Computed values

HSE06 predicts that intermetallic ScTiNi2 in P4/mmm, #123 (remark: doubtful: it includes the strain energy of another functional's geometry) has a formation energy of -0.42 eV/atom.
r2SCAN gives TeSe in F-43m, #216 a volume of 37.6 Å³/atom.